formula & space group & system & method & remark & result \\
\hline
Ge$_2$Ni$_4$Pd$_3$PtTi$_2$ & I4mm & - & PBEsol & doubtful: the average over energy may be far from the value at the Fermi level itself, and can even change the other way & DOS near E$_F$ (about ±0.4 eV) 0.510 states/eV per atom \\
Cl$_4$Fr$_2$Mn & I4/mmm & oxygen-for-chlorine substitution (next to 2 Mn), 1 out of 16 & DSH & - & calculated largest eigenvalue gap in the neighborhood of the Fermi level 5.125 eV; calculated energy gap between occupied and unoccupied states 5.125 eV; M$_{tot}$ per cell 1 μ_B; largest single-site spin moment (m$_{max}$) 4.665 μ_B \\
VMoO5 & P4/n & K substituting for Mo, 1 in 4 & r2SCAN-L & - & DOS near E$_F$ (about ±0.4 eV) 0.370 states/eV per atom; DOS spin polarization near E$_F$ -35.55 %; M$_{tot}$ per cell 1 μ_B; largest single-site spin moment (m$_{max}$) 0.112 μ_B \\
Ge$_4$IrLa$_2$Ni$_3$ & P4mm & neutral germanium-on-nickel antisite (5-fold site), 30-atom supercell & PBEsol & - & DOS near E$_F$ (about ±0.4 eV) 0.635 states/eV per atom \\
ClI$_2$InPb & - & sheet & TASK & - & electron affinity (EA) 2.31 eV \\
chalcopyrite As$_2$MgSi & - & tin-for-arsenic substitution, 12.5% Sn doping & HSE06 & - & cell parameter a 5.985 Å; cell parameter along the c axis 10.88 Å; average nearest-neighbor distance at the 4-coordinate dopant site 2.687 Å; volume change per atom 3.961 % \\
Fe7GaAl4 & P-3m1 & Cd substituting for Al (next to 1 Al, 10 Fe and 3 Ga), 1 in 12 & PBEsol & - & cell parameter a 4.065 Å; cell parameter along the c axis 10.15 Å; average nearest-neighbor distance at the 14-coordinate dopant site 2.713 Å; volume change per atom 1.725 % \\
Al$_7$La$_3$Mg$_2$ & R-3m & zinc-for-aluminum substitution (7-fold site), 1 out of 28 & LDA & doubtful: it includes the strain energy of another functional's geometry & substitution energy E$_{sub}$ 0.04 eV \\
La2NiAgZn & P21/m & - & PBEsol & - & DOS near E$_F$ (about ±0.2 eV) 0.817 states/eV per atom \\
InNb$_6$S$_8$ & P3 & neutral sulfur-on-niobium antisite (site 1 of 2), 30-atom supercell, referenced to the pure elements & MACE-MPA-0 (machine-learned potential) & - & energy of formation 2.83 eV \\
C$_2$InMgZr$_4$ & P-6m2 & neutral magnesium-on-zirconium antisite (site 2 of 2), 32-atom supercell & PBEsol & - & DOS near E$_F$ (about ±0.4 eV) 0.533 states/eV per atom \\
BaCa$_4$Zn & P4/mmm & neutral interstitial boron, 24-atom supercell & SOGGA & - & DOS near E$_F$ (about ±0.4 eV) 1.138 states/eV per atom \\